Within ωB97X-D3(BJ), gaseous AlBrI2 (name: bromodiiodoaluminium) is found to have a zero-point energy E<sub>ZP</sub> of 0.091 eV.
Within ωB97X-D3(BJ), gaseous HfCl3(OSiH3)⁺ (doublet, cation of: trichloro(siloxo)hafnium) is found to have a zero-point energy E<sub>ZP</sub> of 0.780 eV.
gaseous InCl2(Me-amd)⁻ (doublet, anion of: dichloro(N,N'-dimethylacetamidinato)indium) was studied in ωB97X-D3(BJ), where its zero-point energy E<sub>ZP</sub> equals 3.601 eV.
Within ωB97X-D3(BJ), gaseous NiCl2(NCMe) (name: (acetonitrile)dichloronickel) is found to have a zero-point energy E<sub>ZP</sub> of 1.351 eV.
Within ωB97X-D3(BJ), gaseous IrCp(CO)(NMe3)⁻ (doublet, in loosely held pieces, anion of: carbonyl(cyclopentadienyl)(trimethylamine)iridium) is found to have a zero-point energy E<sub>ZP</sub> of 5.779 eV.
gaseous TaHF3 (name: trifluorohydridotantalum) was studied in ωB97X-D3(BJ), where its zero-point energy E<sub>ZP</sub> equals 0.343 eV, its lowest harmonic frequency equals 147 cm-1 and its largest harmonic wavenumber equals 1952 cm-1.
gaseous GeO(OH) (name: hydroxooxogermanium) was studied in ωB97X-D3(BJ), where its zero-point energy E<sub>ZP</sub> equals 0.415 eV.
Within ωB97X-D3(BJ), gaseous SiMe(OEt)2⁻ (singlet, anion of: diethoxo(methyl)silicon) is found to have a zero-point energy E<sub>ZP</sub> of 4.832 eV.
Within ωB97X-D3(BJ), gaseous InMe(NMe2)⁻ (singlet, anion of: (dimethylamido)(methyl)indium) is found to have a zero-point energy E<sub>ZP</sub> of 3.096 eV.
gaseous SiF2(OMe)⁻ (singlet, anion of: difluoro(methoxo)silicon) was studied in ωB97X-D3(BJ), where its zero-point energy E<sub>ZP</sub> equals 1.272 eV, its lowest harmonic frequency equals 60 cm-1 and its largest harmonic wavenumber equals 3051 cm-1.
gaseous Ni(CO)3(OH2) (name: aquatricarbonylnickel) was studied in ωB97X-D3(BJ), where its zero-point energy E<sub>ZP</sub> equals 1.303 eV.
Within ωB97X-D3(BJ), gaseous SiH(NEt2)⁺ (doublet, cation of: (diethylamido)hydridosilicon) is found to have a zero-point energy E<sub>ZP</sub> of 4.035 eV.
gaseous Mo(iPrCp)H2 (name: dihydrido(isopropylcyclopentadienyl)molybdenum) was studied in ωB97X-D3(BJ), where its zero-point energy E<sub>ZP</sub> equals 4.948 eV.
gaseous MoCl5⁺ (singlet, cation of: molybdenum pentachloride) was studied in ωB97X-D3(BJ), where its zero-point energy E<sub>ZP</sub> equals 0.204 eV, its lowest harmonic frequency equals 32 cm-1 and its largest harmonic wavenumber equals 488 cm-1.
gaseous Ge(SiH3)⁺ (singlet, cation of: (silyl)germanium) was studied in ωB97X-D3(BJ), where its zero-point energy E<sub>ZP</sub> equals 0.647 eV, its lowest harmonic frequency equals 308 cm-1 and its largest harmonic wavenumber equals 2284 cm-1.
Within ωB97X-D3(BJ), gaseous Rh(Me-amd)(C2H4)2 (name: (N,N'-dimethylacetamidinato)bis(ethylene)rhodium) is found to have a zero-point energy E<sub>ZP</sub> of 6.587 eV.
gaseous CuMe2⁺ (singlet, rearranged, cation of: dimethylcopper) was studied in ωB97X-D3(BJ), where its zero-point energy E<sub>ZP</sub> equals 2.046 eV.
gaseous Ti(SH)3⁻ (triplet, anion of: tris(sulfanyl)titanium) was studied in ωB97X-D3(BJ), where its zero-point energy E<sub>ZP</sub> equals 0.689 eV, its lowest harmonic frequency equals 49 cm-1 and its largest harmonic wavenumber equals 2724 cm-1.
Within ωB97X-D3(BJ), gaseous GaCl(OH) (name: chloro(hydroxo)gallium) is found to have a zero-point energy E<sub>ZP</sub> of 0.388 eV.
gaseous W(SiMe3)F5⁺ (doublet, rearranged, cation of: pentafluoro(trimethylsilyl)tungsten) was studied in ωB97X-D3(BJ), where its zero-point energy E<sub>ZP</sub> equals 3.381 eV.
gaseous NbOCl⁺ (doublet, cation of: chlorooxoniobium) was studied in ωB97X-D3(BJ), where its zero-point energy E<sub>ZP</sub> equals 0.112 eV.
gaseous TeF6 (name: tellurium hexafluoride) was studied in ωB97X-D3(BJ), where its zero-point energy E<sub>ZP</sub> equals 0.422 eV, its lowest harmonic frequency equals 196 cm-1 and its largest harmonic wavenumber equals 756 cm-1.
gaseous TiH2F (name: fluorodihydridotitanium) was studied in ωB97X-D3(BJ), where its zero-point energy E<sub>ZP</sub> equals 0.340 eV.
gaseous Mg(thd)2⁺ (doublet, cation of: bis(2,2,6,6-tetramethyl-3,5-heptanedionato)magnesium) was studied in ωB97X-D3(BJ), where its zero-point energy E<sub>ZP</sub> equals 15.461 eV.
Within ωB97X-D3(BJ), gaseous Ru(C6H6)(cod) (name: (benzene)(1,5-cyclooctadiene)ruthenium) is found to have a zero-point energy E<sub>ZP</sub> of 7.850 eV.
Within ωB97X-D3(BJ), gaseous Hf(NEtMe)2⁺ (doublet, rearranged, cation of: bis(ethylmethylamido)hafnium) is found to have a zero-point energy E<sub>ZP</sub> of 6.035 eV.
gaseous TaCl4(NEt2) (name: tetrachloro(diethylamido)tantalum) was studied in ωB97X-D3(BJ), where its zero-point energy E<sub>ZP</sub> equals 3.968 eV.
gaseous GeMe(SiH3)⁻ (doublet, anion of: methyl(silyl)germanium) was studied in ωB97X-D3(BJ), where its zero-point energy E<sub>ZP</sub> equals 1.608 eV.
gaseous Mg(OEt)⁺ (singlet, cation of: ethoxomagnesium) was studied in ωB97X-D3(BJ), where its zero-point energy E<sub>ZP</sub> equals 1.905 eV.
gaseous Hf(SH)⁻ (singlet, rearranged, anion of: (sulfanyl)hafnium) was studied in ωB97X-D3(BJ), where its zero-point energy E<sub>ZP</sub> equals 0.142 eV.
gaseous tBu-dad⁻ (doublet, anion of: 1,4-di-tert-butyl-1,4-diazabutadiene) was studied in ωB97X-D3(BJ), where its zero-point energy E<sub>ZP</sub> equals 7.739 eV.
Within ωB97X-D3(BJ), gaseous NEtMe⁻ (singlet, anion of: ethylmethylaminyl radical) is found to have a zero-point energy E<sub>ZP</sub> of 2.820 eV.